Formula  Space group  Method  Average nearest-neighbor distance at the 5-coordinate B site [Å]
In₂BBi₃  Cm  PBEsol  2.519